Formula & Space group & Method & Al 3p orbital occupancy per atom & VBM-referenced center of mass of the occupied Al 3p partial DOS [eV] & V 3d orbital occupancy per atom & VBM-referenced center of mass of the occupied V 3d partial DOS [eV] & O 2p orbital occupancy per atom & VBM-referenced center of mass of the occupied O 2p partial DOS [eV] \\
\hline
Mg$_{30}$AlVO$_{32}$ & No. 123 & r2SCAN+U & 0.7 & -9.18 & 3.9 & -2.03 & 5.5 & -7.44 \\